First-principles data

| formula | symmetry | system | functional | Sb RMS thermal displacement per Cartesian direction at 298 K from PBEsol [angstrom] |
|---|---|---|---|---|
| Hf$_{6}$ZnSb$_{2}$ | P$\bar{6}$2m | element: Sb | PBEsol, harmonic | 0.066 |
| TiSb2 | I4/mcm | element: Sb | PBEsol, harmonic | 0.077 |
| ZrIrSb | F-43m | element: Sb | PBEsol, harmonic | 0.062 |
| LiIrSb | P4/nmm | element: Sb | PBEsol, harmonic | 0.091 |